First-principles data

At the HISS level, a regular Si-O bond near the interface of SiO2 on Si(001) (0.7 Å into the amorphous SiO2 from interface 1, total charge 0, reaction: among the atoms of Si-O + H2, a step that breaks H-H and forms Si-H and O-H) (remark: one path at one site in one model; a more direct path may be much lower; not checked against measurements) shows a forward barrier of 2.40 eV and a reverse barrier of 0.67 eV.
At the r²SCAN+rVV10 level, a Si dangling bond with mixed back-bonding (two C, one N) near nitrided-SiO2-covered 4H-SiC(11-20) (0.6 Å into the 4H-SiC from interface 1, total charge 0, reaction: Si• + H2 → Si-H + H) (remark: one path at one site in one model; a doubtful saddle; no saddle lies above both ends; the same calculation in HSE06 missed its lab check) shows a forward barrier of 0.54 eV and a reverse barrier of 0.00 eV.
At the DFT-r2SCAN level, an O vacancy near the interface of amorphous SiO2 on amorphous InGaZnO4 (model 2) (6.4 Å into the amorphous InGaZnO4 from interface 2, total charge +2, reaction: H in the O vacancy + H on a nearby anion → the vacancy + H2) (remark: one path at one site in one model; an end point may not be fully relaxed; not checked against measurements) shows a forward barrier of 1.19 eV, a reverse barrier of 0.41 eV and a reaction energy (final less initial state) of 0.78 eV.
At the DFT-r2SCAN level, an N dangling bond (backed by two Si) near the interface of nitrided SiO2 on Si0.75Ge0.25(110) strained to Si (0.3 Å into the amorphous SiO2 from interface 2, total charge +1, reaction: N-H → bare N + H in a nearby bond) (remark: one path at one site in one model; the bonds that change differ from those named; a carrier stays in the bands, so the reacting atoms have another charge; not checked against measurements) shows a forward barrier of 3.05 eV.